HSE06 hybrid DFT predicts that K4Pt2Te3Se (Cm) has a ΔE_mix vs. Immm K2PtTe2 and Immm K2PtSe2 of 10.33 meV atom⁻¹.